DFT-HSE06 predicts that LiRhTe2 [#166] has an atomic volume of 23 A^3/atom.
DFT-PBEsol gives SiSn [#69] (-0.8% (010) biaxial strain) an atomic volume of 28 A^3/atom.
TPSS predicts that RuCu2Ag [#216] has an atomic volume of 14 A^3/atom.
DFT-PBEsol gives GaAl2P2Sb [#119] (+3% (001) biaxial strain) an atomic volume of 24 A^3/atom.
HSEsol+SOC predicts that BaAuInGe2 [#107] has an atomic volume of 24 A^3/atom.
r2SCAN+SOC gives Zn4SSe2Te [R3m] an atomic volume of 23 A^3/atom.
DFT-r2SCAN gives MgZnSe2 [#166] (-1% (0001) biaxial strain) an atomic volume of 19 A^3/atom.
DFT-r2SCAN gives MgHg3RhNi [#12] an atomic volume of 20 A^3/atom.
DFT (LDA) gives BaNi3 [R-3m] (-1% uniaxial strain along [0001]) an atomic volume of 18 A^3/atom.
MS-B86bl predicts that Si2Ge3C [Imm2] (-0.5% biaxial strain in the (001) plane) has an atomic volume of 18 A^3/atom.
MACE-MPA-0 (machine-learned potential) predicts that Rh4Ni [#87] (at 10 gigapascals) has an atomic volume of 13 A^3/atom.
DFT-r2SCAN predicts that Pd2CuAl4 [#123] has an atomic volume of 15 A^3/atom.
DFT-HSE06 gives Co6ZnGaGe4 [#191] (remark: doubtful) an atomic volume of 14 A^3/atom.
r2SCAN+SOC gives Tl2HSCl [#99] an atomic volume of 25 A^3/atom.
BEEF-vdW gives Zr5TaAu2 [#115] an atomic volume of 21 A^3/atom.
DFT-r2SCAN predicts that Mg2CdHg2Te5 [R3m] has an atomic volume of 35 A^3/atom.
SevenNet-l3i5 (machine-learned potential) gives SrBaTi2N4 [#99] an atomic volume of 16 A^3/atom.
r2SCAN+rVV10+SOC gives Sc3HfZr2P6 [#12] an atomic volume of 18 A^3/atom.
DFT-HSE06 predicts that CsRb2BiF6 [R3] (+1% biaxial strain in the (0001) plane) has an atomic volume of 24 A^3/atom.
DFT-PBEsol gives Sc2GaAl [Pmma] an atomic volume of 18 A^3/atom.
DFT-PBEsol gives SrCa2LaNi [P4/mmm] (-2.25% biaxial strain in the (100) plane) an atomic volume of 34 A^3/atom.
DFT-PBEsol predicts that CaNi4AsP2 [P4/mmm] has an atomic volume of 14 A^3/atom.
DFT-r2SCAN gives TlAsF6 [#148] an atomic volume of 15 A^3/atom.
DFT (LDA) predicts that LaYAgZn [#216] has an atomic volume of 23 A^3/atom.
vdW-DF3-opt1 gives NaBiHf2O6 [#44] an atomic volume of 13 A^3/atom.
DFT-r2SCAN gives TiPd2 [#71] an atomic volume of 15 A^3/atom.
DFT-PBEsol predicts that Y2SeH4 [R-3m] has an atomic volume of 12 A^3/atom.
DFT-HSE06 gives SrCaLa4In2N2 [#139] (+3.6% uniaxial deformation along [110]) an atomic volume of 27 A^3/atom.
DFT-PBEsol gives TiTa2C3 [#12] an atomic volume of 11 A^3/atom.
DFT-r2SCAN predicts that CoPd3 [#123] (-2% (001) biaxial strain) has an atomic volume of 14 A^3/atom.
DFT-HSE06 gives MgZnP [#12] an atomic volume of 19 A^3/atom.
DFT (LDA) predicts that ScZrN [P-6m2] has an atomic volume of 15 A^3/atom.